DFT results

According to r2SCAN+rVV10, monoclinic InBN2 in C2/m has a mean distance from the In site to its 3 nearest neighbours of 2.103 Å.